Calculated properties

- DyGe2Ru2 in I4/mmm, no. 139: r2SCAN V/N 17.6 Å³/atom